Calculated properties

Within r²SCAN+rVV10, a surface Co atom (bonded to 7 Si, and to Zr of the adsorbate; 0.6 Å below the adsorbate-free surface's top heavy atom; one of 3 alike) beside intact adsorbed Zr(NEtMe)4 on bare CoSi2(111), ending in a Si-Co-Si trilayer (coverage 0.91 per nm²) is found to have a shortest Co–Si bond length of 2.27 angstrom, a longest Co-Si bond distance of 2.34 angstrom and a bond length between surface Co and adsorbate Zr of 3.23 angstrom.